Within rVV10, monoclinic C8H10P2 [P21/c, No. 14] (at 4 GPa) is found to have a theoretical smallest valence-to-conduction band gap at the same k-point of 2.868 eV.
Within PET-MAD-S 1.6 (machine-learned potential), monoclinic ordered KAl0.5In0.5Sb [Cm, No. 8] is found to have a G_VRH of 10.48 GPa, an E_Hill of 27.23 GPa, a Poisson's ratio (Voigt–Reuss–Hill average) of 0.299, a longitudinal sound velocity v_l (polycrystalline) of 3.143 km s⁻¹, a v_t (polycrystal) of 1.682 km s⁻¹ and a Debye temperature from elastic wave velocities of 171.6 K.
Within WC, rhombohedral Sr2AgO2I [R-3m, No. 166] is found to have an orientationally averaged effective hole mass (harmonic average) of 0.645 mₑ.
Within MS2, NiAs-type ScTe ([1-100], [11-20] shear strain component = +2.25%) is found to have a N(E) within ~0.2 eV of E_F of 0.767 states/eV per atom.
Within GW (G₀W₀@r²SCAN), rhombohedral In6GaAs7 [R3, No. 146] (cell parameters taken from In6GaP7) is found to have a theoretical electronic band gap of 1.09 eV.
Within rMS-RPBEl, rhombohedral CrB3 [R-3m, No. 166] is found to have a N(E) within ~0.2 eV of E_F of 0.347 states/eV per atom.
monoclinic C10H10I4N2Pt [C2/m, No. 12] was studied in PET-MAD-S 1.6+D3(BJ) (machine-learned potential) (remark: without LO-TO splitting), where its highest optical phonon frequency at Γ equals 3236 cm⁻¹.
Within PBEsol, NaCrS2 [P-3m1] (on the lattice of NaRhS2) is found to have a bulk elastic modulus of 65 GPa.
Within EAM (force field), tetragonal Mo4Ag [I4/m, No. 87] is found to have a G_VRH of 98.91 GPa, an E_Hill of 253.2 GPa, a single-crystal elastic constant C11 of 315.6 GPa, a single-crystal elastic constant C12 of 119.1 GPa, a single-crystal elastic constant C13 of 128.3 GPa and a single-crystal elastic constant C33 of 343.1 GPa.
monoclinic ZrVSe4 [P2/m, No. 10] was studied in PBEsol+SOC, where its theoretical electronic band gap equals 0.00 eV.
Within GW (G₀W₀@PBE), Ca4MgTe5 [R-3m] (at 6 GPa) is found to have a theoretical smallest valence-to-conduction band gap at the same k-point of 3.292 eV.
orthorhombic V5ZnC2 [Immm, No. 71] was studied in PBEsol, where its bulk elastic modulus equals 226 GPa.
tetragonal SrMg2P2 [I4/mmm, No. 139] was studied in MACE-MPA-0 (machine-learned potential), where its formation energy equals -0.83 eV per atom.
hexagonal TiAgGa [P63/mmc, No. 194] (+1.5% (0001) biaxial strain, out-of-plane dimension fixed) was studied in PBEsol, where its N(E) within ~0.2 eV of E_F equals 0.897 states/eV per atom and its half-trace of the in-plane stress tensor (compression negative) equals 4.652 GPa.
Within PBEsol, tetragonal FeCo2Sn [P4/mmm, No. 123] (+1.6% (001) biaxial strain, out-of-plane dimension fixed) is found to have a N(E) within ~0.2 eV of E_F of 0.859 states/eV per atom, a mean Fermi velocity ⟨v_F⟩ of 2.539 10⁵ m/s, a DOS spin polarization near E_F of -52.06 %, a largest single-site spin moment (m_max) of 2.849 Bohr magnetons and a half-trace of the in-plane stress tensor (compression negative) of 5.095 GPa.
Within r2SCAN, Sc4NiAu2Ga [R-3m] is found to have a mean atomic volume of 18.4 A^3/atom.
KAuH3 [I4/mmm] was studied in PBEsol (remark: doubtful), where its conduction-band effective mass equals 0.17 mₑ.
orthorhombic ordered Cd0.25Zn0.75Se0.5Te0.5 [Pmm2, No. 25] was studied in optB88-vdW, where its mean atomic volume equals 28.6 A^3/atom.
trigonal Nb3CrAl2B2 [P3m1, No. 156] (cell parameters taken from Nb3CrAl2C2) was studied in r2SCAN, where its bulk elastic modulus equals 199 GPa.
orthorhombic C2H6Cl5TaTe [Cmc21, No. 36] ([010], [001] shear strain component = +1.8%) was studied in rVV10, where its theoretical smallest valence-to-conduction band gap at the same k-point equals 1.664 eV.
trigonal ordered Zr0.5Ti0.5SeTe [P-3m1, No. 164] was studied in vdW-DF3-opt1 (remark: doubtful: it includes the strain energy of another functional's geometry), where its formation energy equals -1.07 eV per atom.
Within r2SCAN, Zr2C [P-3m1] is found to have a bulk elastic modulus of 125 GPa.
rhombohedral Hf2Mo2TiO10 [R3m, No. 160] was studied in PBEsol, where its net spin moment equals 0.27 Bohr magnetons per atom.
Gd4Fe3ReSi4 [I-42m] was studied in PBEsol, where its net spin moment equals 2.48 Bohr magnetons per atom.